Simulation summary

At the rev-vdW-DF2 level, W4S4Te3Se (Cm) shows a WSSe–WSTe mixing energy (P-6m2 endmembers as reference) of 1.405 meV/atom.